DFT results

compound; space group; theory; remark; result
SnFeMnTa; F-43m; SCAN; -; hole mass (harmonic mean over directions) 0.512 m_e
Y2LuLaO6; Pm; DFT-LDA; doubtful; hole mass (harmonic mean over directions) 1.094 m_e
NaN3; I4/mcm; DFT (PBEsol); -; "hole mass (harmonic mean over directions) 1.494 m_e; shear modulus (Hill average) 16.33 GPa; Young's modulus (Hill average) 41.87 GPa; elastic constant C11 62.42 GPa; elastic constant C12 46.47 GPa"
Hg3MgS4; P-43m; DFT (PBEsol); -; "hole mass (harmonic mean over directions) 0.156 m_e; shear modulus (Hill average) 16.03 GPa; Young's modulus (Hill average) 44.12 GPa; elastic constant C11 70.98 GPa; elastic constant C12 53.60 GPa"
PdSr2O4; Cmmm; vdW-DF3-opt1; -; hole mass (harmonic mean over directions) 1.563 m_e
Be3CdSeTe3; Amm2; DFT (PBEsol); -; "hole mass (harmonic mean over directions) 0.289 m_e; shear modulus (Hill average) 29.75 GPa; Young's modulus (Hill average) 76.12 GPa; Poisson's ratio (Hill average) 0.279; longitudinal speed of sound in a polycrystal 4.282 km/s"
Li2NaCsSe2; P4mm; r2SCAN meta-GGA; -; hole mass (harmonic mean over directions) 0.968 m_e
TiLu2O5; C2/c; WC; doubtful; hole mass (harmonic mean over directions) 3.082 m_e
SnRaO3; Pm-3m; DFT (PBEsol); doubtful: two programs disagree under PBEsol; hole mass (harmonic mean over directions) 1.034 m_e
InGaAlSb3; Pmm2; r2SCAN meta-GGA; -; hole mass (harmonic mean over directions) 0.104 m_e
SrK2SiO4; I-42m; SOGGA11; doubtful; hole mass (harmonic mean over directions) 4.721 m_e
Au2SiS3; Cmc2_1; PBEsol+D3; -; hole mass (harmonic mean over directions) 0.783 m_e
Al3PAs2; P6_3mc; AK13; -; hole mass (harmonic mean over directions) 0.448 m_e
MoW3O12; Pm; r2SCAN meta-GGA; doubtful; hole mass (harmonic mean over directions) 1.557 m_e
Cd5SSe4; R3m; r2SCAN meta-GGA; -; hole mass (harmonic mean over directions) 0.267 m_e
Rb2SBr4; I4/mmm; DFT (PBEsol); doubtful; hole mass (harmonic mean over directions) 5.794 m_e